DFT results

a free-standing (011) film of 8 cation layers cut from antipolar orthorhombic (Pbca) HfO2 (indexed on a 10.0 × 5.2 × 5.0 Å cell, with 6 H2O taken up on each face per 72 Å² cell) was studied in r2SCAN+rVV10 (remark: not checked against measurements), where its surface stress along the cell's 7.25 Å edge (positive if tensile) equals 1.66 N/m, its surface stress perpendicular to the cell's 7.25 Å edge (positive if tensile) equals -0.50 N/m and its magnitude of the shear surface stress along the cell's 7.25 Å edge equals 0.31 N/m.